crystal & space group & system & functional & remark & result \\
\hline
tetragonal CoRuGeSi & No. 99 & (110) plane strained biaxially by -3% & LDA & - & volume 12.0 Å³ per atom \\
L12-ordered AuNi$_3$ & - & - & EAM (force field) & without LO-TO splitting & highest phonon wavenumber at q = 0 (without LO–TO splitting) 249 1/cm \\
orthorhombic ordered W$_{0.25}$Mo$_{0.75}$Te$_2$ & No. 44 & - & rev-vdW-DF2 & - & volume 25.4 Å³ per atom \\
orthorhombic Fe$_3$NiAsP & No. 26 & - & PBE & - & formation enthalpy -0.29 eV per atom \\